Simulation summary

Formula & Symmetry & Case & Theory & Remark & Result \\
\hline
tetragonal Zr5RuCo4 & P4/mmm & - & PBEsol+DMFT & - & largest screened d-shell local moment in the paramagnetic phase 0.596 μ_B; largest instantaneous d-shell magnetic moment 1.537 μ_B; effective mass enhancement 1.808 \\
monoclinic YScGa2N4 & P2/m & - & HSE06 & - & calculated largest spacing between adjacent energy levels near the Fermi level 2.544 eV; calculated energy of the lowest unoccupied state relative to the highest occupied state 2.544 eV \\
orthorhombic Cu2SnTe3 (100) surface & Imm2 & 6.5 Å thick & HSE06 & doubtful: it includes the strain energy of another functional's geometry & E_surf 0.4 J m-2 \\
Sc4FeZn3 & P4/mmm & (110) surface, 9.1 Å film & PBEsol & - & E_surf 1.5 J m-2 \\